Calculated properties

compound	space group	case	method	result	measured
Ti2(CN2)3	P6322	-	r2SCAN	magnetic moment 0.18 μB per atom	-
Ti3V2N5	P4/mmm	no spin	r2SCAN	formation energy -1.62 eV per atom	-
MgSnP2	Pmc21	-	r2SCAN	magnetic moment 0.00 μB per atom	-
orthorhombic RuTeS	Pmn2_1, no. 31	-	r2SCAN+rVV10	density 7.58 g/cm³; energy above competing phases 103 meV/atom; cohesive energy 4.56 eV/atom	-
orthorhombic CoPtGa2O6	Pnnm, no. 58	-	PET-OMat, harmonic, on a structure that the potential relaxed and DFT didn't	lowest optical phonon at Γ (negative if imaginary) by a learned potential 76 cm⁻¹; highest phonon at Γ without the LO shift by a learned potential 660 cm⁻¹; lowest phonon among the waves that double the cell (negative if imaginary) by a learned potential 46 cm⁻¹; most imaginary phonon (negative, or 0 if there is none) by a learned potential 0 cm⁻¹; top of the phonon spectrum by a learned potential 676 cm⁻¹; mean phonon frequency by a learned potential 359 cm⁻¹	-
cubic ScRhZnAl	F-43m, no. 216	-	r2SCAN	magnetic moment 0.00 μB per atom	-
Si3N4	Imma	-	HSE06	computed least direct gap 3.41 eV	Si3N4 (γ, spinel, Fd-3m): band gap = 5.05 eV
trigonal Zn2GeN2	P3m1, no. 156	-	r2SCAN	volume 13.4 Å³ per atom	-
K3Mn5Al2TiO16	P-1	-	r2SCAN+rVV10	bulk modulus 104 GPa	-
Ni7B	Pnma	-	r2SCAN	density 8.82 g/cm³; energy above competing phases 65 meV/atom; cohesive energy 4.90 eV/atom; states at Fermi level 1.10 per eV per atom	-
YZn2MoO6	Pca21	-	r2SCAN	density 5.59 g/cm³; energy above competing phases 57 meV/atom; cohesive energy 5.34 eV/atom; states at Fermi level 0.07 per eV per atom	-
tetragonal FePaO4	I4_1/amd, no. 141	-	r2SCAN	formation energy -2.91 eV per atom	-